Within r2SCAN+rVV10, Lu2S3 (space group R-3c) is found to have a magnetic moment of 0.0 μB/atom.
V6PdBe (space group Pm-3, No. 200) was studied in r²SCAN, where its magnetic moment equals 0.0 μB/atom.
Cs4TeCl2 (space group Cmmm, No. 65) was studied in r2SCAN+rVV10, where its magnetic moment equals 0.0 μB/atom.
KBaSb (space group F-43m, No. 216) was studied in r²SCAN, where its magnetic moment equals 0.0 μB/atom.
Li2Nb3O6 (space group P6_3/mcm, No. 193) was studied in GGA-PBEsol, where its magnetic moment equals 0.0 μB/atom.
Within r²SCAN, ordered Mg0.5Hg0.5CuSn (space group P-4m2, No. 115) is found to have a magnetic moment of 0.0 μB/atom.
Within r2SCAN+rVV10, Bi4InS7 (space group Cm, No. 8) is found to have a magnetic moment of 0.0 μB/atom.
Within r2SCAN+rVV10, Ca2AlGeO6 (space group Fm-3m) is found to have a magnetic moment of 0.0 μB/atom.
VCrB8 (space group P2/m, No. 10) was studied in r2SCAN+rVV10, where its magnetic moment equals 0.0 μB/atom.
CaV6O16 (space group Pm, No. 6) was studied in r²SCAN, where its magnetic moment equals 0.0 μB/atom.
BiMgGaS4 (space group P4/nnc, No. 126) was studied in r2SCAN+rVV10, where its magnetic moment equals 0.0 μB/atom.
Cs2AuPO4 (space group Cc) was studied in r²SCAN, where its magnetic moment equals 0.0 μB/atom.
Ba6NiHf5O18 (space group R-3m) was studied in r2SCAN+rVV10, where its magnetic moment equals 0.0 μB/atom.
Ag2SiTe3 (space group Cc, No. 9) was studied in r²SCAN, where its magnetic moment equals 0.0 μB/atom.
willemite-II Si3N4 was studied in r2SCAN+rVV10, where its magnetic moment equals 0.0 μB/atom.
Within r2SCAN+D4, CdZrTe2I2 (space group P-3m1, No. 164) is found to have a magnetic moment of 0.0 μB/atom.